Computed values

Mo-Rh-Al compound MoRh2Al (I4/mmm, No. 139) by MACE-MPA-0 (machine-learned potential) -> modulus of rigidity (Hill average) 71.71 GPa, E_Hill 193.4 GPa, stiffness matrix element C11 271.0 GPa, stiffness matrix element C12 188.0 GPa, stiffness matrix element C13 175.2 GPa, stiffness matrix element C33 296.9 GPa
CaZnPtGe2 (I-4m2) by PBEsol (remark: doubtful: the cell is unstable against strain in DFT) -> modulus of rigidity (Hill average) 17.12 GPa, E_Hill 48.36 GPa, stiffness matrix element C11 138.1 GPa, stiffness matrix element C12 44.05 GPa, stiffness matrix element C13 78.41 GPa, stiffness matrix element C33 167.9 GPa
hafnium tin oxide HfSn3O8 (Pmmm, No. 47) by r2SCAN -> modulus of rigidity (Hill average) 101.5 GPa, E_Hill 262.9 GPa, Hill-averaged Poisson ratio 0.295, polycrystalline longitudinal sound velocity 6.822 km s⁻¹, isotropic aggregate VS 3.679 km s⁻¹
titanium iridium ruthenium germanide TiIrRuGe (I-4m2, No. 119) by PET-OMat-S (machine-learned potential) -> modulus of rigidity (Hill average) 79.38 GPa, E_Hill 212.7 GPa, stiffness matrix element C11 295.1 GPa, stiffness matrix element C12 194.7 GPa, stiffness matrix element C13 175.5 GPa, stiffness matrix element C33 306.3 GPa